Calculated properties

With HSE06@PBE, we obtain for NaAu3S2 (space group C2/m, #12) a calculated band gap of 1.82 eV.
With AM05, we obtain for Sc2CO (space group P3m1, #156) (with the lattice vectors of Ga2CO) a calculated band gap of 1.15 eV.
With TPSS, we obtain for BaZnGeSb2 (space group P-6m2, #187) a calculated band gap of 0.00 eV.
Calculations on ordered In0.5Ga0.25Al0.25As (space group P-4m2, #115) with PBE+D3 (remark: doubtful: the gap is so narrow that the bands may be crossed or inverted) yield a calculated band gap of 0.12 eV.